- monoclinic HfO₂, Ti_Hf-Liᵢ complex, net spin moment: 1 μB for charge 0, 2 μB for charge -1: HISS + one-dimensional multiphonon theory with HSE06 coupling (remark: from an extrapolated curve; near or past the s-wave limit, so it only shows fast capture; such values missed their lab check badly, and real capture can be far faster) electron capture cross section by direct multiphonon emission at 300 K for the defect in charge state 0 3.4e-14 cm²